First-principles data

[PET-MAD-S 1.6+D3(BJ) (machine-learned potential)] TaNbP2 (Pc): volume = 16 Å³/atom